Crystal; Space group; Theory; Remark; Result
Mg3Y6Cu2Ni; Cmmm; DFT-PBEsol; -; average DOS within approximately ±0.4 eV of the Fermi level 0.848 states/eV per atom
SrCa3Pb6Ga2; R3m; MS-PBEl; doubtful; average DOS within approximately ±0.4 eV of the Fermi level 0.501 states/eV per atom
Nb3Ir; Pm-3n; WC; -; average DOS within approximately ±0.4 eV of the Fermi level 0.777 states/eV per atom
NbRhCo4; F-43m; MS1; -; "average DOS within approximately ±0.4 eV of the Fermi level 0.992 states/eV per atom; spin polarisation in the vicinity of the Fermi level -51.15 %; maximum local spin moment 1.718 Bohr magnetons"